Simulation summary

Within r²SCAN, Mg8IrPt2 [C2/m, #12] is found to have a colour parameter L* of 83, an a* value of 4, a yellowness (b*) of 5 and a chroma (C*ab) of 6.
Within r²SCAN, Mg2NbRh4In [P4/mmm] is found to have a C11 of 277 GPa, a C12 of 98.4 GPa, a C13 of 143 GPa, a C33 of 213 GPa, a C44 of 90.5 GPa and a C66 of 80.4 GPa.
Zr4GeP2 [Cmcm] was studied in r²SCAN, where its unscreened free-carrier plasma energy ħω_p equals 2.24 eV, its smallest eigenvalue of the unscreened plasma frequency tensor equals 1.87 eV, its lowest-energy plasmon equals 18.00 eV, its fraction of incident sunlight absorbed by an opaque specimen equals 46 %, its VLT (10 nm film) equals 32 % and its hyperbolic bandwidth equals 0.00 eV.
LaScAu4 [P4/mmm, #123] was studied in r²SCAN, where its zz component of the La electric-field-gradient tensor in its principal axis system equals -5.94 ×10²¹ V/m², its asymmetry parameter of the electric field gradient at La equals 0.00, its absolute value of the nuclear quadrupole coupling constant of lanthanum equals 29.6 MHz, its highest pure quadrupole resonance frequency of lanthanum equals 6.34 MHz, its zz component of the Sc electric-field-gradient tensor in its principal axis system equals -0.83 ×10²¹ V/m² and its asymmetry parameter of the electric field gradient at Sc equals 0.00.